RPBE//rev-vdW-DF2 predicts that Ni(CH2CCH2)Cp adsorbed on Si-terminated NiSi2(111) (remark: the same calculation in rev-vdW-DF2 missed its lab check) has a formation energy E<sub>f</sub> with respect to solid nickel and gaseous CH<sub>4</sub> and H<sub>2</sub> of 10.25 eV.